Within HSE06, tetragonal WO3 (tungsten oxide) [P-421c, tetragonal] is found to have a calculated least direct gap of 2.86 eV and a calculated band gap with spin-orbit coupling of 2.79 eV. In experiments on WO3 (P21/c), the smallest direct gap is 3.5 eV (direct optical gap, photoelectrochemical) and the band gap is 2.62 eV. Within r²SCAN, Li2BiO2(IO3) [Pnnm] is found to have a calculated least direct gap of 3.32 eV. monoclinic Sb4Te3Se3 [Cm, monoclinic] was studied in HSE06, where its calculated least direct gap equals 0.31 eV and its calculated band gap with spin-orbit coupling equals 0.00 eV. Measurements on Sb2Se1.5Te1.5 (alloy) find an optical gap of 0.09 eV (optical properties). Within HSE06, monoclinic CuTiTaO5 (copper titanium tantalum oxide) [P21, monoclinic] is found to have a calculated least direct gap of 2.64 eV.